{"formula": "TiTaGe", "sg": "P4/nmm, #129", "xc": "PET-OMAD-S (machine-learned potential)", "volume [Å³ per atom]": 16.7}
{"formula": "AlGa₂B₂P₅", "sg": "Imm2, #44", "xc": "GGA-PBEsol", "volume [Å³ per atom]": 16.3}
{"formula": "Mg4ZnSe5", "sg": "R3m", "case": "at 6 GPa", "xc": "GGA-PBEsol", "volume [Å³ per atom]": 23.0}
{"formula": "Ba₂Zn₃", "sg": "Immm, #71", "xc": "LDA", "remark": "doubtful: it relaxed to a cell whose proportions differ from the given one's by over 8%", "volume [Å³ per atom]": 25.7}
{"formula": "K₂ScCl₅", "sg": "P4/mmm, #123", "xc": "GGA-PBEsol", "volume [Å³ per atom]": 30.4}
{"formula": "Ta₄Ni₅Ir₃", "sg": "C2/m, #12", "xc": "HSE", "volume [Å³ per atom]": 13.8}
{"formula": "BaPtSb", "sg": "P6̄m2, #187", "xc": "BLYP", "volume [Å³ per atom]": 32.2}
{"formula": "K2SrSiO4", "sg": "I-42m", "xc": "HSE", "volume [Å³ per atom]": 17.0}
{"formula": "ordered K₀.₅Li₀.₅CuBr₂", "sg": "I222, #23", "case": "uniaxial strain ∥ [010]: +0.5%", "xc": "GGA-PBEsol", "volume [Å³ per atom]": 26.9}
{"formula": "Cs₄AgI₃", "sg": "Cmmm, #65", "case": "at 4 gigapascals", "xc": "AM05", "volume [Å³ per atom]": 43.4}
{"formula": "CaZrV₂O₈", "sg": "I4̄m2, #119", "xc": "PET-MAD-S 1.6 (machine-learned potential)", "volume [Å³ per atom]": 12.6}
{"formula": "Mn4Fe2GeSi", "sg": "P-4m2", "xc": "r²SCAN", "remark": "doubtful", "volume [Å³ per atom]": 11.8}